DFT results

With HSE, we obtain for the Cd4Te3S(0 1 0) surface in Pmm2, orthorhombic (CdTe termination above CdTe and CdS, from the bulk band edges) an ionization potential (IP) of 5.64 eV.
Calculations on the (010) surface of CaBiO(PO4) in P-1 (ending in O over P, from the bulk band edges) with HSE yield an ionization potential (IP) of 8.24 eV.
With r²SCAN, we obtain for the (100) surface of Sm2OS2 in P21/c (ending in S over Sm, from the bulk band edges) (remark: 4f levels left out) an ionization potential (IP) of 5.16 eV.
Calculations on the Cd3MgTe4(0 1 0) surface in Amm2, orthorhombic (Cd2Te2 termination above MgCdTe2, from the bulk band edges) with HSE yield an ionization potential (IP) of 5.92 eV.
With r2SCAN+U, we obtain for the NiMgO2(0 0 1) surface in P4/mmm, tetragonal (MgO termination above NiO, from the bulk band edges) an ionization potential (IP) of 4.87 eV.
With r²SCAN, we obtain for the (110) surface of Cu2ZnSiTe3S in Cm (ending in half a plane of Zn over Te, from the bulk band edges) an ionization potential (IP) of 4.82 eV.
Calculations on the MnRb3H5(1 1 0) surface in I4/mcm, tetragonal (half a plane of Rb2H2 termination above Rb, from the bulk band edges) with r²SCAN yield an ionization potential (IP) of 3.81 eV.
With HSE, we obtain for the B20 RuGe(1 1 1) surface (Ge termination above Ru, from the bulk band edges) an ionization potential (IP) of 4.53 eV.